Computed values

WMn (space group Cmm2) / r2SCAN / density of states within about 0.2 eV of the Fermi level: 0.802 states/eV per atom / spin polarisation near the Fermi level: 26.28 % / largest spin moment on one atom: 2.106 μB
InBP2(11-20) slab (space group R3m), slab thickness = 5.5 Å / rev-vdW-DF2 / ionization potential: 4.4 eV
3C-GaP(110) slab, slab thickness = 3.8 Å / PBE / ionization potential: 5.7 eV [measured: ionisation energy 5.98 eV (single crystal, (110) face, 1x1 surface)]
TaGe2(001) slab (space group Fddd), slab thickness = 4.4 Å / PBE / work function: 4.1 eV
W2MoS5Se (space group Cm), atomically thin sheet, 1-layer-thick film / MACE-MPA-0+D3(BJ) (machine-learned potential) / formation energy: -0.8 eV/atom
Fe2CoPd (space group P4/mmm), point defect Cu_Co, x_Cu = 12.5% / r2SCAN / density of states within about 0.4 eV of the Fermi level: 0.574 states/eV per atom / spin polarisation near the Fermi level: -55.89 % / net spin moment of the cell: 63.83 μB / largest spin moment on one atom: 3.157 μB
tetragonal CrB(110) slab, slab thickness = 6.1 Å / SevenNet-0 (machine-learned potential) / surface energy: 2.9 J/m2
In4Se3S, sheet / PBEsol (remark: doubtful) / ionization potential: 6.0 eV